Crystal	Case	Method	Remark	Result
H-covered Si(001)-2×1	band of the rock of SiH2 bonded to two Si (mixed with the rock of GeH2 bonded to two Si; one mode per cell) at the reacting site before the step H* + H* → H2(g) (with both atoms from the first of two neighbouring top atoms that aren't dimerised (SiH-H and GeH-H); each site atom also has an outer H), 2.4 nm² cell	GGA-PBEsol	not checked against measurements; less sure, as it couples to atoms that were held; rough, from few k-points	infrared intensity per cell, sum of the two in-plane polarizations 3.7 km/mol
α-cristobalite SiO2(101) with 4.9 NH2 per nm²	band of the N-H stretch of weakly hydrogen-bonded NH bonded to two Si (one mode per cell) at the reacting site after the step N-H* + SiMe3(NMe2) → N-SiMe3* + HNMe2, 1.6 nm² cell	r2SCAN+rVV10	not checked against measurements; one of several forms of this termination; the product may have lower forms	out-of-plane IR intensity per cell 3.5 km/mol
hydroxylated α-Al2O3(0001), with 15.3 bridging OH per nm²	band of the bend of OH bonded to two Al (the 2nd highest in wavenumber of 3 such; 2 modes per cell) at the reacting site before the step O-H* + HfI4 → O-HfI3* + HI, 1.4 nm² cell	rev-vdW-DF2	not checked against measurements; less sure, as it couples to atoms that were held	out-of-plane IR intensity per cell 4.0 km/mol
(0001)-oriented β-Si3N4 with 6.0 NH2 and 6.0 NH surface species per nm²	band of the N-H stretch of weakly hydrogen-bonded NH bonded to two Si (9 modes per cell), 1.5 nm² cell	rev-vdW-DF2	not checked against measurements	out-of-plane IR intensity per cell 110 km/mol